DFT results

Formula & Symmetry & Case & Method & Remark & Result \\
\hline
Al1 Ga2 Lu1 O6 & No. 146 & - & r2SCAN & doubtful: it includes the strain energy of another functional's geometry & formation energy from the elements -2.9 eV per atom \\
Mg2 O3 Zn1 & No. 164 & +3% strain along the [0001] axis, no transverse cell relaxation & PBEsol & - & harmonic average of the effective mass of holes over crystal directions 1.059 m_0 \\
Co1 Fe3 Ni1 Pd1 & No. 99 & - & PBEsol & - & magnetization M 1.8 Bohr magnetons per atom \\
O4 V2 Zn1 & No. 141 & uniaxial [110] strain of +2.4% & LDA & - & magnetization M 0.0 Bohr magnetons per atom \\
Ag3 O4 V1 & No. 15 & (001) biaxial strain, ε = +3% & PBEsol & - & harmonic average of the effective mass of holes over crystal directions 1.135 m_0; strain energy 3.471 meV per atom; mean in-plane normal stress in the tension-positive convention 1.500 GPa \\
C2 Ge2 Hf1 Si3 & No. 25 & - & PET-MAD-S 1.6 (machine-learned potential) & - & Voigt–Reuss–Hill shear modulus 38.52 GPa; Hill Young's modulus EH 104.2 GPa \\
Al1 Ga1 Sb3 Tl1 & No. 44 & - & SevenNet-0 (machine-learned potential) & - & volume per atom 33 Å3/atom \\
MgCoO2 & P3m1 & - & PBE & not the ground state & bulk modulus 125 GPa \\